When Mg_Zr–Hf_Zr in monoclinic zirconium dioxide (charge -1, spin 1/2, about C1 symmetry, nucleus: O with 2 Zr at 1.99 to 2.02 Å and 1 Mg at 2.14 Å, 2.77 Å from the atom with the most spin) is calculated with HSE06 (remark: this charge is never the stable one), the net p spin on the atom (in its PAW sphere) is 0.020 electrons.

We ran HSE06 on C on O's site next to W on Hf's site in monoclinic HfO2 (P21/c) (charge -1, spin 1/2, on the O site with 4 Hf at a mean 2.20 Å, about C1 symmetry, nucleus: O with 3 Hf at 2.06 to 2.10 Å and 1 W at 2.71 Å, 2.71 Å from the atom with the most spin) and found that its net p spin on the atom (in its PAW sphere) is 0.017 electrons.

When V_Al–Ga_Al in wurtzite aluminum nitride (charge 0, spin 3/2, about Cs symmetry, nucleus: N with 2 Al at 1.86 Å and 1 Ga at 1.92 Å, 3.44 Å from the atom with the most spin) is calculated with HSE06, the net p spin on the atom (in its PAW sphere) is 0.453 electrons.

When H_i–V_Al in theta-aluminum oxide (charge +1, spin 3/2, on the Al site with 4 O at a mean 1.77 Å, about Cs symmetry, nucleus: O with 3 Al at 1.75 to 1.85 Å, 2.65 Å from the atom with the most spin, mean of 2 alike) is calculated with HSE06, the net p spin on the atom (in its PAW sphere) is 0.026 electrons.